Simulation summary

crystal  case  functional  remark  result
gas-phase silylation Ti(N(CH3)2)2Cl2 + Si2H6 → Ti(N(CH3)2)2(SiH3)Cl + SiH3Cl  -  ωB97M-V//ωB97X-D3(BJ)  -  κ_Eckart (highest TS, 100 °C) 1; κ_Eckart (highest TS, 200 °C) 1; κ_Eckart (highest TS, 300 °C) 1; κ_Eckart (highest TS, 400 °C) 1
BAs (F-43m) at 3.12% Mg occupancy of the B site (1.1×10²¹ Mg atoms per cm³)  periodic charge-neutral doping, pristine r2SCAN lattice constants, SOC not included  LAK on r²SCAN geometries  the same calculation in HSE06 missed its lab check  optical effective mass m*_opt (undoped host, rigid bands, same hole concentration) 0.357 m_e; unscreened Drude plasma frequency of the pure host with equivalent rigid-band hole doping 2.10 eV
amorphous In-Zn-O with In:Zn = 1:2  Zn atom (bonded to 4 O; 3.88 Å from the defect) at an O vacancy (charge 0; the missing O was bonded to 4 Zn; nearest metals Zn at 1.4 Å, Zn at 1.6 Å, Zn at 1.7 Å, Zn at 2.3 Å and Zn at 3.1 Å)  r²SCAN  such values missed their lab check; a learned potential made the glass  C_Q(⁶⁷Zn) 33.8 MHz; quadrupolar asymmetry parameter ηQ 0.25
Si(100)-(2×1) surface with every surface dimer terminated by one F per atom  etch step (*Si)SiF3 + Br(g) → *Si• + SiBrF3(g) (Br• breaking the last Si-Si back bond; once the site has reacted with 2 F2), 1.18 nm² surface cell  RPBE//r²SCAN+rVV10  r2SCAN+rVV10 missed its lab check on barriers; a barrierless path may exist; semilocal DFT tends to lower or remove radicals' barriers; without the halogen atom's spin-orbit coupling  ΔETS (relative to the separated reactants) 0.41 eV